Simulation summary

Formula & Space group & System & Method & Remark & Result \\
\hline
the reaction AlBrCl* → AlCl* + Br* on Al-terminated γ-TiAl(110) & - & - & RPBE//rev-vdW-DF2 & - & activation energy from the adsorbed reactant 0.27 eV \\
Ru & P63/mmc & free-standing 1.71 nm thick (0001) film, 8 atomic layers & RPBE on rescaled r²SCAN geometries & this method missed its lab check on elements' work functions & work function Φ 4.79 eV \\
gas-phase reaction ReI4 → ReI3 + I & - & - & PBE0-D3(BJ) & a ground state's spin is unsure & length of the Re-I bond to the dissociating ligand before dissociation 2.559 angstrom; overall Wiberg-Mayer bond order between the leaving ligand and the rest of the complex 1.03; relaxed force constant of the breaking bond 188 N/m; Bader charge of the leaving ligand in the reactant -0.24 e; vertical electronic dissociation energy (unrelaxed fragments) 270 kJ/mol \\
low-density amorphous InGaZnO₄ (4.75 g/cm³) & - & In atom (bonded to 4 O and 1 H; to 6 O without the defect; 2.17 Å from the defect) at an O vacancy holding two H (charge 0; as two H on metals; the missing O was bonded to 2 In and 1 Ga; nearest metals Ga at 1.9 Å, In at 2.3 Å, In at 2.3 Å, In at 3.5 Å and Zn at 4.0 Å) & r²SCAN & such values missed their lab check, which had only other elements; a learned potential made the glass & ¹¹⁵In nuclear quadrupole coupling constant (C_Q) 484 MHz; EFG asymmetry parameter η 0.63 \\
wurtzite AlN with La on 8.33% of the cation sites & - & (0001) film at +3% biaxial strain, one quasi-random Al44La4N48 cell & PBEsol & not checked against measurements & ε_⊥^S (static, E ⊥ c) 10.67; ε_∥(0) for E ∥ c at fixed strain 13.09 \\
tetragonal (P42/nmc) HfO2 with Ti on 12.5% of the cation sites & - & clamped to the polar phase's (111) plane at -2% biaxial strain, in its own lowest orientation, one quasi-random Hf28Ti4O64 cell & PBEsol & the same calculation in r2SCAN+rVV10 missed its lab check; the tetragonal cell is distorted, and is tetragonal only on average; linear only in small fields; functionals disagree widely & mean static k value at fixed strain 69.9; static relative permittivity perpendicular to the film plane, strain held fixed, 4-fold axis inclined about 55° to the normal 108.3; lowest principal clamped static permittivity ε^S 20.0; middle principal static relative permittivity at fixed strain 50.1; greatest principal value of the static relative permittivity tensor at zero strain change 139.6 \\
P at the Σ5 (310)[001] symmetric tilt grain boundary in fcc Cu & - & substituting for Cu, 4.95 solute atoms per nm² & r²SCAN + Landauer transport & this method missed its lab check on pure metals' clean boundaries; may not be converged & solute-induced increase in specific grain boundary resistance 0.34 fΩ m²; ASR (area-specific resistance) 0.492 fΩ m²; electron reflection coefficient R (mean) 36.0 %; G/A (Landauer) 0.7317 ×10¹⁵ S/m² \\
cubic Y2O3 & Ia-3 & Al on Y's site next to interstitial H, in its lowest form at each charge & HSE06 & not checked against measurements & double donor level (+/2+) above E_v 0.65 eV; pressure coefficient of the energy separation from the VBM up to the (+2/+1) level -18 meV/GPa; pressure coefficient of E_C − ε(+2/+1) 47 meV/GPa \\
F_O in amorphous In-Zn oxide (In:Zn = 2:1) & - & q = +1, fluoride, d(F–In) = 2.21 Å, 2.29 Å, 2.34 Å & r²SCAN & a learned potential made the glass & maximum harmonic wavenumber ν̃_max of the defect atoms, host held fixed 352 cm^-1; Bader charge on that F atom -0.81 e \\
an adlayer of atomic O on Si-terminated TiSi(210) (axes b < c < a) & - & 0.97 nm² cell & optB88-vdW//rev-vdW-DF2 & not checked against measurements & ΔE_f per adsorbate at 1.0 nm^-2 vs. O₂(g), mean -4.11 eV; ΔE_f per adsorbate at 4.1 nm^-2 vs. O₂(g), mean -4.08 eV; ΔE_f per adsorbate at 6.2 nm^-2 vs. O₂(g), mean -4.01 eV; ΔE_f per adsorbate at 8.2 nm^-2 vs. O₂(g), mean -3.95 eV \\
the reaction C2H2* → 2 CH* on Mo(110) & - & - & optB88-vdW//rev-vdW-DF2 & the same calculation in rev-vdW-DF2 missed its lab check & activation energy from the adsorbed reactant 1.06 eV; TS energy vs. gas-phase reactant -2.91 eV \\
beta-silicon nitride & - & Ge_N center, 3-coordinate N site, mean N–Si bond length 1.73 Å, spin-only moments 1 μB (charge +2) and 0 μB (charge +1) & HISS & one charge is never the lowest (negative U); such values missed their lab check & lattice relaxation energy in charge state +2, starting from the relaxed structure of charge state +1 0.84 eV; HR factor, q = +2, starting at the q = +1 geometry 13; effective phonon frequency ħΩ for charge state +2 in the +2/+1 configuration coordinate diagram 54 meV; lattice relaxation energy in charge state +1, starting from the relaxed structure of charge state +2 1.00 eV; HR factor, q = +1, starting at the q = +2 geometry 14; effective phonon frequency ħΩ for charge state +1 in the +2/+1 configuration coordinate diagram 64 meV \\
bare monoclinic HfO2(-111) & - & ordered monolayer of the alcohol C8H18O (R-OH → RO* + H*, R = octyl, H* on a surface anion) & optB88-vdW on rev-vdW-DF2 geometries & not checked against measurements; a small difference, which magnifies errors; at one density or more, protons moved, so the layer isn't quite the equation's product & reaction energy per additional molecule as coverage goes from 2.29 to 4.58 nm⁻² (negative if favourable) -2.1 eV \\
polar orthorhombic Hf₀.₅Zr₀.₅O₂ with Ce substituting for 25% of the cations & - & cell relaxed to zero stress, single Hf₁₂Zr₁₂Ce₈O₆₄ SQS, all units switched together through Pbcm, oxygen penetrating the cation planes & r²SCAN+rVV10 & - & transition-state cell volume normalized per cation site 34.69 Å³; calculated VBM–CBM gap (at the transition state) 2.07 eV \\
ZB gallium(III) arsenide & - & Laᵢ center, in the energetically most favorable arrangement on its migration route & PBEsol & the same calculation in r2SCAN missed its lab check & trace of the relaxation volume tensor for q = +3, E_F at the VBM 46.7 Å³; relaxation volume at charge +3, Fermi level at the bottom of the conduction band 98.1 Å³ \\
slab model of the monoclinic ZrO₂ (111) surface (P21/c, free-standing, 5 cation layers) & - & HF adsorbed on both faces, 4 per 49 Å² on each & r²SCAN on r²SCAN+rVV10 geometries & not checked against measurements & γ_surf (mean of both faces, relative to the crystal and free HF at 0 K) -0.91 J/m^2; energy above the monoclinic bulk (space group P21/c), with HF referenced to the free molecule at 0 K -280.8 meV per cation; mean HF uptake energy per molecule, relative to the adsorbate-free film (negative if downhill) -1.735 eV \\
neutral Ga atom interacting with a neutral Au atom in vacuum & - & in the lowest electronic state located & scalar-relativistic r²SCAN & - & highest occupied orbital eigenvalue ε_H at 1.4 Å -4.59 eV; highest occupied orbital eigenvalue ε_H at 1.5 Å -4.76 eV; highest occupied orbital eigenvalue ε_H at 1.6 Å -4.91 eV; highest occupied orbital eigenvalue ε_H at 1.8 Å -5.16 eV; highest occupied orbital eigenvalue ε_H at 2 Å -5.35 eV; highest occupied orbital eigenvalue ε_H at 2.2 Å -5.47 eV \\
gas-phase reaction Zr(NiPr2)(OMe)3 → Zr(NHiPr)(OMe)3 + propene & - & - & CCSD(T)//PBE0-D3(BJ) & not checked against measurements & molar enthalpy of reaction, Δ_rH_m, at 298 K 70.6 kJ/mol \\
gas-phase reaction RuCpEt(CO)2 + H2O → RuEt(OH)(CO)2 + CpH & - & - & transition-state theory on PBE0-D3(BJ) & not checked against measurements; the saddle lies below the separated products; the barrier from the reactants' complex may be much higher & log10(k′/s⁻¹), with k′ the pseudo-first-order rate constant at 100 Pa co-reactant and 200 °C -11.8; log10(k′/s⁻¹), with k′ the pseudo-first-order rate constant at 100 Pa co-reactant and 300 °C -9.4; log10(k′/s⁻¹), with k′ the pseudo-first-order rate constant at 100 Pa co-reactant and 400 °C -7.6 \\
Si0.5Ge0.5(100)-(2×1), with one H on each dimer atom & - & C atom (in C7H7O; bonded to H and 2 C; one of 5 alike) of reacted benzaldehyde (turned into C7H7O (with H from the slab, on Si)), coverage 0.82 per nm² & HSE06 ΔSCF on r²SCAN+rVV10 geometries & not checked against measurements; one random arrangement of the alloy; other products may be lower & core-level C 1s binding-energy shift (relative to C bonded to H and 2 C in gaseous benzaldehyde, 1.38 and 1.39 Å from its heavy neighbours) -1.52 eV \\
wz-AlN:Mg,Hf with 4.17% Mg and 4.17% Hf as percentages of all cation sites & - & relaxed lattice parameters and positions (zero stress), one Al₄₄Mg₂Hf₂N₄₈ SQS, no configurational averaging & LDA & the same calculation in r2SCAN+rVV10 missed its lab check & k_t² 10.4 % \\
NiAl(110) with 4.3 Cl per nm² on its terrace & - & etch step *AlCl2 + *Cl → AlCl3(g) (the Al is an adatom, and takes Cl from the terrace), 0.92 nm² cell & transition-state theory on r²SCAN+rVV10 & not checked against measurements; the products lie above the transition state & lg(k/s⁻¹) for passage over the barrier at 25 °C 6.7; lg(k/s⁻¹) for passage over the barrier at 250 °C 9.3; lg(k/s⁻¹) for passage over the barrier at 600 °C 10.6 \\
o-Hf₀.₅Zr₀.₅O₂(100) on a-SiO₂ & - & Zr atom (bonded to 7 O at 2.06 to 2.39 Å and 1 H at 2.15 Å; bonded to the added H; 6.1 Å into the orthorhombic Hf0.5Zr0.5O2 from the interface) at interstitial H (charge -1; 4.1 Å into the orthorhombic Hf0.5Zr0.5O2 from the interface) in a stack & HSE06 ΔSCF & atoms' shifts narrowly missed their lab check; one small model of the interface; the alloy is an ordered stand-in & Zr 3d chemical shift relative to the same atom in the absence of the defect -0.14 eV \\
amorphous Si2N2O & - & reaction Si-O + H2 → Si-H + H-O of one molecule with one Si-O bond, at one 1.65 Å bond picked as typical, with the attacked Si bonded to 1 O and 3 N, and the leaving O to 2 Si at an angle of 115° to the bond & transition-state theory on r²SCAN+rVV10 & not checked against measurements; a learned potential made the glass; may be several orders of magnitude too high; no tunnelling or back reaction & log10 of the rate constant in s⁻¹ from the pre-reaction complex at 25 °C -31.7; base-10 logarithm of the per-bond reaction rate in s⁻¹ under equilibrium with the gas phase (p = 1 bar, T = 25 °C) -47.9 \\
α-quartz silicon dioxide & - & Cᵢ center, charge +1, spin 1/2, about C1 symmetry, nucleus: Si with 3 O at 1.58 Å and 1 C at 1.97 Å, 2.69 Å from the atom with the most spin & r²SCAN on HSE06 geometries & a lower, rearranged state exists; the isotropic part lacks core polarization & isotropic HFCC of ²⁹Si -175 MHz; anisotropic HF interaction constant b for ²⁹Si (defined by A∥ = a + 2b) -16.1 MHz \\
antipolar Pbca phase of HfO₂ with 3.12% Si substitution on the cation sublattice & - & relaxed lattice parameters and positions (zero stress), one Hf₃₁SiO₆₄ SQS, no configurational averaging & LDA & not checked against measurements & smallest pseudocubic lattice constant 4.938 angstrom; pseudocubic lattice parameter b_pc, with a_pc ≤ b_pc ≤ c_pc 4.998 angstrom; longest pseudocubic lattice parameter 5.160 angstrom \\
4H-silicon carbide & - & Ruᵢ center, lowest-energy configuration for each charge state & r²SCAN & not checked against measurements & min eig(P_ij), elastic dipole tensor, q = -1, E_F − E_VBM = 0 (positive for expansion) 22.5 eV; middle eigenvalue of the elastic dipole tensor, charge state -1, E_F at the valence band maximum (positive for lattice expansion) 24.7 eV; P_max(q = -1, E_F = E_VBM), largest eigenvalue of the elastic dipole tensor (positive = expansion) 32.5 eV \\
cristobalite-like germanium diselenide & I-42d & Hᵢ center & DD-RSH-CAM & - & nearest-neighbour H–Se distance, charge state +1 1.49 angstrom; nearest-neighbour H–Se distance, charge state -1 1.50 angstrom \\
elementary step SiH₂N(C(CH₃)(NCH₃))(CH₃)* → SiH₂* + Me-amd* on the (111) surface of iridium & - & Me-amd: N,N'-dimethylacetamidinate & optB88-vdW//rev-vdW-DF2 & not checked against measurements & reaction energy at infinite separation of the adsorbed species -0.23 eV \\
amorphous In-Ga-Zn-O (In:Ga:Zn = 1:1:2) & - & In atom (neighbours O at 2.03, 2.05 and 2.05 Å; H at 1.81 Å; nearest metal Zn at 3.10 Å; 1.81 Å from the defect) at an O vacancy holding one H (charge +1; as H on metal; the missing O was bonded to 1 In, 1 Ga and 2 Zn; nearest metals In at 2.0 Å, Zn at 2.3 Å, Zn at 2.4 Å, Ga at 2.7 Å and Zn at 3.5 Å) & LAK ΔSCF on r²SCAN geometries & not checked against measurements; a learned potential made the glass; includes a lasting rearrangement of the glass; without the cell's charged background, about 0.2 eV higher per unit of positive charge & In 3d XPS binding energy shift vs. the mean over In atoms in the defect-free film 0.51 eV \\
gaseous SnOF2 & - & name: difluorooxotin & ωB97M-V//ωB97X-D3(BJ) & - & cation relaxation energy (E_relaxed − E_neutral geometry) -0.39 eV; energy of the relaxed anion relative to the anion at the neutral geometry -1.30 eV \\
protolytic elimination of HF from HfF₄ + HI to form HfF₃I in the gas phase & - & - & PW6B95-D3(BJ)//ωB97X-D3(BJ) & the same calculation in ωB97M-V missed its lab check on activation energies; the saddle lies below the separated products & 298 K activation enthalpy for the singlet channel measured from the separated-reactant asymptote 28.9 kJ/mol \\